DFT results

clean amorphous HfO2 surface, ligand transfer O* + SF4 → O-SF3* + F*, which hands F to a top Hf atom (originally bonded to 5 O), lateral cell area of 1.19 nm² | RPBE//r2SCAN+rVV10 (remark: not checked against measurements; one patch of a glass that a learned potential made) | ΔE from the separated reactants to the product -1.65 eV
the reaction CNC(CH2)NC* → CH2CNC* + CN* on Ru(0001) precovered with 3.9 N per nm², 1.02 nm² cell | optB88-vdW//rev-vdW-DF2 (remark: not checked against measurements; the layer rearranges into a higher form than its reference, and a lower one may exist; the search may have missed a lower arrangement of the layer) | reaction energy with each species adsorbed separately 0.18 eV
OH-terminated amorphous SiO2 (4.1 OH nm⁻²), reaction [C4H11O2Si]* + Ru(tmm)(CO)3 → [C4H11O2Si]Ru(tmm)(CO)2* + CO (Ru(tmm)(CO)3 = tricarbonyl(trimethylenemethane)ruthenium) at a full inhibitor layer of butyltrihydroxysilane (bound by Si(nBu)(OH)3 + H* → SiC4H11O2* + H2O; 2.8 per nm²), lateral cell area: 1.45 nm² | ωB97M-V//r2SCAN+rVV10 (remark: not checked against measurements; one patch of a glass that a learned potential made; the separated products may be too high; the slab has a lower form) | net reaction energy with reactants and products at infinite separation 0.59 eV
the reaction MoO2(C2H4)I* → MoO2I* + C2H4* on Mo(110) | rev-vdW-DF2 (remark: this method puts whole depositions too far uphill; a bond is so stretched that an adsorbate may be little more than its pieces) | reaction energy with each species adsorbed separately -0.41 eV
reaction hfac* → CHC(CF3)O* + CF3CO* on Rh(211), hfac: hexafluoroacetylacetonate | optB88-vdW//rev-vdW-DF2 (remark: not checked against measurements) | reaction energy with each species adsorbed separately 0.09 eV
Langmuir–Hinshelwood step IrCl(CO)3* + SiH3* → Ir(CO)3* + SiH3Cl* on Ir(111) | rev-vdW-DF2 (remark: this method puts whole depositions too far uphill) | reaction energy with each species adsorbed separately 0.70 eV
clean Cu(111), reaction RuO4 → RuO4* (between the inhibitors) at a full inhibitor layer of aniline (bound by aniline → C6H6N* + ½ H2; 5.4 per nm²), less one molecule per cell,, lateral cell area: 1.48 nm² | r2SCAN+rVV10 (remark: not checked against measurements) | reaction energy with the products still adsorbed, referenced to the separated reactants -3.31 eV
dissociation of adsorbed COOH into adsorbed CO2 and H on the Ni/Si-terminated NiSi(111) surface | optB88-vdW//rev-vdW-DF2 (remark: not checked against measurements) | reaction energy with each species adsorbed separately -0.64 eV
bare C54-TiSi2(001), reaction Ru(tmm)(CO)3 → Ru(tmm)(CO)2* + CO* (Ru(tmm)(CO)3 = tricarbonyl(trimethylenemethane)ruthenium) at a full inhibitor layer of pyridine (bound by pyridine → C5H4N* + H*; 3.8 per nm²), 1.57 nm² cell | rev-vdW-DF2//r2SCAN+rVV10 (remark: not checked against measurements; the slab has a lower form) | reaction energy with the products still adsorbed, referenced to the separated reactants -0.20 eV
the reaction CH3CH2CH3* → CH3CH2CH2* + H* on Ni-terminated δ-Ni2Si(100) (axes b < a < c) | RPBE//rev-vdW-DF2 (remark: not checked against measurements) | reaction energy with each species adsorbed separately 0.47 eV
the reaction Mo((CH3)3CN)2(N(CH3)2)* → Mo((CH3)3CN)(N(CH3)2)* + (CH3)3CN* on Si-terminated tetragonal MoSi2(112) | rev-vdW-DF2 (remark: this method puts whole depositions too far uphill) | reaction energy with each species adsorbed separately -0.96 eV
clean W(110), reaction Mo(NtBu)2(NMe2)2 → Mo(NtBu)2(NMe2)* + NMe2* (Mo(NtBu)2(NMe2)2 = bis(tert-butylimido)bis(dimethylamido)molybdenum) at a full inhibitor layer of aniline (bound by aniline → C6H6N* + ½ H2; 2.0 per nm²), lateral cell area: 1.48 nm² | r2SCAN+rVV10 (remark: not checked against measurements) | reaction energy with the products still adsorbed, referenced to the separated reactants -0.39 eV